## isolated system of one neutral oxygen atom and one neutral technetium atom, lowest electronic state found, interaction energy divided by the bare nuclear Coulomb repulsion
scalar-relativistic r2SCAN results
remark: not checked against measurements; r2SCAN's free Tc atom has a configuration that isn't the lowest in CCSD(T)
screening function (0.8 Å apart): 0.0183
screening function (0.9 Å apart): 0.0111
screening function (1 Å apart): 0.00656
screening function (1.1 Å apart): 0.00354
screening function (1.2 Å apart): 0.00151
screening function (1.3 Å apart): 0.000156

## W (110), bare, reaction [C4H4N]* + Mo(CO)6 → [C4H4N]Mo(CO)5* + CO at a full inhibitor layer of pyrrole (bound by pyrrole → C4H4N* + ½ H2; 4.7 per nm²), less one molecule per cell,, 10 Pa gas pressure, 1.48 nm² cell
transition-state theory on r2SCAN+rVV10 results
remark: not checked against measurements; from a constrained structure, not a true saddle; with estimated vibrations
log10 of the prefactor of the reaction from the adsorbed state in s⁻¹ (250 °C): 13.1
log10 of the rate constant of the reaction from the adsorbed state in s⁻¹ (250 °C): -21.5

## silicon (100)-(2×1) with a single hydrogen on each dimer atom, etch step (*Si)2(*SiH)SiCl + HCl(g) → (*Si)(*SiH)SiCl2 + *SiH (HCl breaking the Si-Si back bond), A = 1.18 nm² per surface cell
transition-state theory on RPBE//r2SCAN+rVV10 results
remark: r2SCAN+rVV10 missed its lab check on barriers; other bonds change too
log10 of the rate of crossing the barrier in s⁻¹ (from the gas at 1 Torr, per free site, 25 °C): -27.2
log10 of the rate of crossing the barrier in s⁻¹ (from the gas at 1 Torr, per free site, 250 °C): -14.3
log10 of the rate of crossing the barrier in s⁻¹ (from the gas at 1 Torr, per free site, 600 °C): -7.3

## one NH3 on free-standing 1L h-BN with a ring hexavacancy (6 edge atoms, one H each), at its physisorption site
r2SCAN+rVV10 results
remark: the molecule can also react with the sheet
distance of its centre of mass from the sheet's mid-plane: 2.12 Å
lateral distance of its centre of mass from the defect's centre: 0.04 Å
angle between the line from the molecule's N to the mean of its H and the normal that points away from the sheet: 4 degrees
Bader charge of the molecule: 0.01 e
shortest distance from the molecule's H to the sheet's H: 2.53 Å
shortest distance from the molecule's N to the sheet's H: 2.74 Å

## bixbyite In2O3, H–Al complex (H_{i}–Al_{In}), net charge +1, on the indium lattice site with 6 In–O bonds of 2.18 Å
r2SCAN results
remark: such values missed their lab check
initial-state O 1s binding-energy shift from the perfect crystal (one atom 1.1 Å from the defect's centre): 1.38 eV
initial-state O 1s binding-energy shift from the perfect crystal (one atom 1.8 Å from the defect's centre): 0.15 eV
initial-state O 1s binding-energy shift from the perfect crystal (one atom 2.1 Å from the defect's centre): 0.15 eV
initial-state O 1s binding-energy shift from the perfect crystal (one atom 2.5 Å from the defect's centre): 0.12 eV
initial-state O 1s binding-energy shift from the perfect crystal (one atom 2.6 Å from the defect's centre): 0.32 eV
initial-state O 1s binding-energy shift from the perfect crystal (one atom 2.9 Å from the defect's centre): 0.46 eV

## gaseous CuCl(vtms), name: chloro(vinyltrimethylsilane)copper
binary-encounter-Bethe (BEB) theory on Hartree-Fock orbitals with an ωB97M-V threshold results
remark: not checked against measurements; its ionization threshold is unsure; Hartree-Fock's electronic state may differ from DFT's
peak total electron-impact ionization cross section: 21.3 Å²
electron energy at the peak of the ionization cross section: 80 eV

## gaseous IrH3, name: iridium trihydride
ωB97X-D3(BJ) results
zero-point energy: 0.596 eV

## reaction CHC* → CH* + C* on γ-TiAl(110)
non-spin-polarized r2SCAN+rVV10//rev-vdW-DF2 in VASP results
remark: the same calculation in rev-vdW-DF2 missed its lab check; these minima needn't be the lowest
forward barrier from the local minimum just before the transition state: 0.980 eV
reverse barrier from the local minimum just after the transition state: 1.128 eV

## Mg-substituted Pbca Hf0.5Zr0.5O2 (antipolar orthorhombic), Mg/(all cations) = 3.12%, compensating O vacancy site fraction = 1.56%, epitaxially strained to the (111) plane of the polar phase at -3% biaxial strain, in its own lowest-energy orientation, single Zr16Hf15MgO63 SQS
HSE06 on r2SCAN+rVV10 geometries results
remark: not checked against measurements
energy relative to the polar Pca21 film: -17.7 meV per formula unit

## CpH adsorbed on Al-terminated Al3Ta(110)
optB88-vdW//rev-vdW-DF2 results
remark: the same calculation in rev-vdW-DF2 missed its lab check
adsorption energy (negative if bound): -0.96 eV
formation energy (against CH4(g) and H2(g)): 5.01 eV

## the gas-phase reaction [YMe3]2 → 2 YMe3
ωB97M(2)//PBE0-D3(BJ) results
remark: not checked against measurements
dissociation enthalpy at 298 K: 230.7 kJ/mol

## non-polar orthorhombic (Pbcn) HfO2 with Al on 12.5% of the cation sites and compensating vacancies on 3.12% of the O sites, with the dopants filling adjacent cation planes in turn, normal to the polar phase's c axis, fully relaxed Hf28Al4O62 supercell
r2SCAN+rVV10 results
remark: not checked against measurements
energy relative to the polar Pca21 phase: 44.3 meV per formula unit

## amorphous In-Ga-Zn-O (In:Ga:Zn = 10:1:1), In atom (neighbours O at 2.10, 2.11, 2.13, 2.15 and 2.22 Å; nearest metal In at 3.18 Å; 2.35 Å from the defect) at an O vacancy (charge +1; the missing O was bonded to 4 In; nearest metals In at 2.2 Å, In at 2.2 Å, In at 2.3 Å, In at 2.3 Å and In at 3.4 Å)
LAK on r2SCAN geometries results
remark: not checked against measurements; a learned potential made the glass; it may ionize in a larger cell; the isotropic part lacks core polarization; this form is never the stable one in HSE06
isotropic ¹¹⁵In hyperfine coupling: 191 MHz
principal ¹¹⁵In hyperfine value (smallest in size): 180 MHz
principal ¹¹⁵In hyperfine value (middle in size): 181 MHz
principal ¹¹⁵In hyperfine value (largest in size): 211 MHz

## gas-phase reaction Al(N(CH3)2)2(CH3O) → AlH(N(CH3)2)(CH3O) + CH3NCH2
transition-state theory on PBE0-D3(BJ) with Lindemann falloff results
remark: the same calculation in ωB97M-V missed its lab check on main-group rates; the saddle lies below the separated products
log10 of the rate constant in s⁻¹ (300 °C, in 100 Pa of N2): -2.7

## aqueous [Fe(C3H4N2)(OH)(H2O)4]²⁺, octahedral, sextet, ligand bound by 1 ring N, protonated at ring N; ligand, in any protonation state: pyrazole
ωB97M-V/SMD//B3LYP-D4 with no outer waters results
HOMO energy: -10.101 eV
LUMO energy (may be a diffuse state): -1.579 eV
continuum solvation energy: -899.6 kJ/mol
dipole moment (about the center of mass): 14.70 D

## Co (0001), bare, reaction Mo(NMe2)4 → C8H23MoN4* + H* (by C-H scission; Mo(NMe2)4 = tetrakis(dimethylamido)molybdenum), 10 Pa gas pressure, 0.84 nm² cell
transition-state theory on rev-vdW-DF2//r2SCAN+rVV10 results
remark: this method missed its lab check on sticking probabilities; crowded by its periodic images; with estimated vibrations
log10 of the net rate per site in s⁻¹, ignoring competing reactions (150 °C): 4.2
log10 of the net rate per site in s⁻¹, ignoring competing reactions (250 °C): 4.1
log10 of the net rate per site in s⁻¹, ignoring competing reactions (350 °C): 4.1
log10 of the net rate per site in s⁻¹, ignoring competing reactions (450 °C): 4.1